DFT results

Crystal & Case & Theory & Remark & Minimum bond distance r_min(O–Hf) [Å] & max. O-Hf bond distance [Å] & Distance from surface O to the bonded Zn atom of the adsorbate [Å] \\
\hline
fluorinated monoclinic HfO2(001), with 7.6 bridging F per nm² & surface O atom (bonded to 2 Hf, and to Zn of the adsorbate; 0.3 Å below the adsorbate-free surface's top heavy atom) beside intact adsorbed ZnEt2, coverage 0.95 per nm² & r2SCAN+rVV10 & one of several forms of this termination; the surface is metastable, as it has a lower form & 1.97 & 1.98 & 2.06 \\